1. BaCuSn (P-6m2), Ni substituting for Cu, 1 in 8: LDA density of states N(E) averaged over approximately EF ± 0.4 eV 0.775 states/eV per atom
2. ZrNbSe4, Bi substituting for Zr in a sheet, 1 in 6: GFN1-xTB (tight binding) calculated E_LUMO − E_HOMO 0.000 eV
3. Ir₂Pt (P-3m1), Ni incorporated on the Pt sublattice (Ni(Pt)), 1/9 substitution: PBEsol density of states N(E) averaged over approximately EF ± 0.4 eV 1.167 states/eV per atom
4. Ba₃LaO₄ (Pmn2₁): LDA density of states N(E) averaged over approximately EF ± 0.4 eV 0.437 states/eV per atom
5. Ca₅Se₆Sr (C2/m), As incorporated on the Se sublattice (As(Se)) (site 1 of 2), 1/18 substitution: HSE06 calculated largest energy gap near the Fermi level 1.530 eV, calculated E_LUMO − E_HOMO 0.782 eV, net spin magnetization integrated over the cell 1 μB
6. AgPt₈ (P-31m): PBEsol minimum optical phonon frequency ω_min at the Γ point (imaginary modes negative) 71.09 cm-1
7. Br₄CaLi₂ (C2/m), (110) slab, t_film = 12.1 Å: PBEsol+D3(BJ) VBM depth below vacuum 6.8 eV
8. Cs₂SiZn (Cmcm), neutral vacancy on the Si sublattice (V(Si)), 32 atoms per supercell, pure elements as reference: LDA (remark: doubtful: it includes the strain energy of another functional's geometry) defect formation enthalpy ΔHf 1.5 eV